- rhombohedral Mg3Zn4Se7 (space group R3m), neutral zinc vacancy (site 4 of 4), 42-atom simulation cell: DFT-HSE06 calculated E_LUMO − E_HOMO 0.000 eV
- Ru2IrO6, slab model of the (0001) surface, film thickness ~8 Å, {111}-oriented with respect to the parent cubic axes, S in place of the outermost O: rMS-RPBEl density of states N(E) averaged over approximately EF ± 0.2 eV 0.638 states/eV per atom
- Rb4GaI5 (space group I4): SevenNet-0+D3(BJ) (machine-learned potential) (remark: without LO-TO splitting) highest Γ-point phonon frequency 96 cm-1
- (10-10)-oriented trigonal La3Bi2Se surface (space group P-3m1), 15.7 Å thick film: DFT-PBEsol work function φ 3.1 eV
- (101)-oriented tetragonal ordered Mg0.2Zn0.8Pt surface (space group P4/mmm), 8.5 Å thick film: DFT-PBEsol work function φ 4.4 eV
- Ti3NbGe8 (space group C222), Hf substituting for Nb, 1 in 4: DFT-PBEsol ΔE_sub -0.2 eV
- rhombohedral Zn3Si3WO12 (space group R3): SCAN0 calculated maximum gap around the Fermi energy 6.441 eV, calculated E_LUMO − E_HOMO 6.441 eV
- orthorhombic SrPtH4 (space group Immm): DFT-PBEsol ΔEf -0.6 eV/atom
- orthorhombic SrPbCuO2F2 (space group Cmcm): DFT-HSE06 density of states N(E) averaged over approximately EF ± 0.4 eV 0.091 states/eV per atom
- trigonal SnBiSe (space group P3m1), neutral bismuth vacancy (next to 3 Bi and 3 Se), 24-atom simulation cell: DFT-HSE06 calculated E_LUMO − E_HOMO 0.000 eV
- In3NAsSb (space group Imm2), Cd substituting for In (site 1 of 3), 1 in 15: r2SCAN+SOC (remark: doubtful: it includes the strain energy of another functional's geometry) ΔE_sub 0.0 eV
- tetragonal Nb3Ru4Al (space group P4/mmm), neutral antisite niobium on the aluminum sublattice, 32-atom supercell, referenced to the pure elements: PET-OMAD-S (machine-learned potential) formation energy E_f 1.6 eV
- (100)-oriented tetragonal LaPd5Ag2 surface (space group I4/mmm), 10.4 Å thick film: DFT-PBEsol (remark: doubtful) density of states N(E) averaged over approximately EF ± 0.2 eV 0.367 states/eV per atom
- Ni3Si (space group I4/mmm), (100) surface, 3.5 Å film: DFT (LDA) work function φ 4.8 eV
- tetragonal TiAu2 (space group I4/mmm), yttrium on the titanium site, sublattice concentration 1/9: mBEEF (remark: doubtful: it includes the strain energy of another functional's geometry) ΔE_sub -0.7 eV
- monoclinic Cu2RhSe4 (space group P2/m), chlorine on the selenium site (next to 2 Cu and 2 Rh), sublattice concentration 1/16: r2SCAN+SOC density of states N(E) averaged over approximately EF ± 0.4 eV 0.426 states/eV per atom